Simulation summary

Within r²SCAN, V4Rh5In intermetallic [P4/mmm] is found to have a reflectivity for light of wavelength 450 nm of 63 %, a reflectivity for light of wavelength 550 nm of 64 %, a reflectivity for light of wavelength 633 nm of 62 % and a reflectivity for light of wavelength 650 nm of 62 %.